DFT results

1. C10H20MgO12 (P-1), at 0.5 GPa: optB88-vdW theoretical VBM–CBM gap 3.17 eV
2. C₁₄H₆Mn₂O₆ (P1̄, triclinic): r²SCAN+rVV10 theoretical minimum direct band gap 2.719 eV
3. C₅H₁₀F₆N₂O₄S₂ (P2₁/c, monoclinic): vdW-DF-cx (remark: doubtful: it includes the strain energy of another functional's geometry) formation energy -0.77 eV per atom
4. KGaSiS₄ (I4̄, tetragonal), I4̄-ordered, unlike-pair fraction 100%: HSE06 mean atomic volume 25.2 Å³/atom
5. Zr4Ru (R-3m), on the lattice of Ti4Ru: GGA-PBEsol density of states within about 0.2 eV of the Fermi energy 0.713 states/eV per atom
6. Nb₂Ni₂Zn₃ (C2/m, monoclinic), uniaxial strain ∥ [010]: -1%: r²SCAN lattice constant a 8.703 Å, b-axis length 3.888 Å, c 6.221 Å, density 8.476 g cm⁻³, average nearest-neighbor distance 2.446 Å, shortest Ni–X distance (X in the first shell) 2.412 Å
7. ErRu₂GeC (Cmcm, orthorhombic): PET-OMat-S (machine-learned potential) Hill-averaged shear modulus G_H 58.50 GPa, Young's modulus E in the Hill approximation 157.4 GPa, Voigt-Reuss-Hill Poisson ratio ν_VRH 0.346, v_L (polycrystal) 5.065 km s⁻¹, shear sound speed (polycrystalline) 2.459 km s⁻¹, Θ_D (elastic) 329.4 K
8. Hg₂PoTe (P4/mmm, tetragonal), uniaxial strain ∥ [110]: +3%: PET-MAD-S 1.6 (machine-learned potential) mean atomic volume 29.6 Å³/atom
9. nickel nitride (Ni₃N) (P6₃22, hexagonal), +2% (101̄0) biaxial strain: SevenNet-l3i5 (machine-learned potential) energy difference ΔE with respect to the unstrained lattice 3.512 meV per atom, mean in-plane stress (negative in compression) 2.941 GPa
10. Co₆CdHg₂Si₃ (Cmmm, orthorhombic): GGA-PBEsol minimum optical phonon frequency ω_min at the Γ point (imaginary modes negative) 84.17 cm⁻¹
11. W₂V₂STe₇ (P3m1, trigonal): r²SCAN+D3(BJ) mean atomic volume 24.5 Å³/atom
12. YRh₂B₂C (I4/mmm, tetragonal), pressurized to 20 GPa: optB88-vdW mean atomic volume 11.5 Å³/atom
13. ordered Cd₀.₇₅Zn₀.₂₅Se (R3m, rhombohedral): GGA-PBEsol m_e* 0.06 m_e
14. Pb₂Hg₄SSe₅ (P3m1, trigonal): GGA-PBEsol reflectance at 589 nm 31.61 %, optical constant n at 589 nm 3.223, optical constant k at λ = 589 nm 1.008, optical constant n at 193 nm 1.662, optical constant k at λ = 193 nm 1.837
15. Ge₃Cl₈ (F4̄3c, cubic), pressurized to 2 GPa: PBEsol+D3(BJ) hole conductivity effective mass (directional harmonic mean) 4.370 m_e
16. Ir₂Rh₄Al₃Ga₃ (Pmmm, orthorhombic), uniaxial strain ∥ [100]: +1.6%: GGA-PBEsol (remark: doubtful: the average over energy may be far from the value at the Fermi level itself, and can even change the other way) density of states within about 0.4 eV of the Fermi energy 0.352 states/eV per atom
17. C₁₀H₈Br₂F₂N₂Pd (P1̄, triclinic), pressurized to 0.5 GPa: r²SCAN+rVV10 mean atomic volume 11.5 Å³/atom
18. Na4SO5 (I4): LDA m_e* 0.50 m_e
19. PtCu (C2/m, monoclinic): PET-OMat-S (machine-learned potential) mean atomic volume 13.9 Å³/atom
20. IrCr2PO8 (Cmmm): MVS (remark: doubtful) net magnetization 0.33 μ_B/atom
21. Cs2NbI6 (Fm-3m), -1.2% biaxial strain in the (110) plane: GGA-PBEsol (remark: doubtful: a missing or small moment may come from starting with too little spin, or none) density of states within about 0.2 eV of the Fermi energy 0.947 states/eV per atom
22. Cs3NbSe2Te2 (Fmm2): TM (remark: doubtful: it includes the strain energy of another functional's geometry) formation energy -1.00 eV per atom
23. Mg₂ZrTiO₆ (P4/mmm, tetragonal): DD-r²SCANH theoretical VBM–CBM gap 2.51 eV
24. Cs₂InH₅ (P4/mmm, tetragonal), uniaxial strain ∥ [110]: +2%: TASK theoretical minimum direct band gap 3.743 eV
25. CoPtBr₆ (C2/m, monoclinic), ISPIN = 1: rVV10 energy relative to the ferromagnetically initialized state 161.0 meV per Co atom
26. Sr₃Sb₂O₈ (R3̄m, rhombohedral), +1% (0001) biaxial strain: PET-OMAD-S (machine-learned potential) mean atomic volume 15.8 Å³/atom
27. Al3B3N3SbP2 (P31m), -0.75% biaxial strain in the (0001) plane: GW (G0W0@HSE06) theoretical minimum direct band gap 1.776 eV, median of the optical transition energies 6.917 eV
28. Fe₃Co₄Sn₂ (P3̄m1, trigonal): PBEsol+DMFT maximum PM-phase persistent d-shell moment 2.589 Bohr magnetons, maximum equal-time d-shell moment 2.771 Bohr magnetons
29. Ba₂Tl₂O₅ (Ima2, orthorhombic): MACE-MPA-0 (machine-learned potential) formation energy -1.72 eV per atom
30. W₃Mo₂Ru₃ (Pm, monoclinic), pressurized to 20 GPa: rSCAN density of states within about 0.2 eV of the Fermi energy 0.916 states/eV per atom
31. SbBS (R3̄m, rhombohedral), in the SbBSe lattice: rVV10 density of states within about 0.2 eV of the Fermi energy 0.158 states/eV per atom
32. Mn3N (P6322), +0.8% biaxial strain in the (10-10) plane: HSE06 maximum local spin moment 3.475 Bohr magnetons